First-principles data

Within r2SCAN + T-matrix, Bi_Si in beta-silicon carbide (defect charge of +1) (remark: not checked against measurements; the defect's scattering is probably a little low; a charged defect's resonance can depend on the cell's size) is found to have a lowest resonance frequency of phonon scattering from scattering phase shifts, sharp and broad resonances alike of 3.6 THz.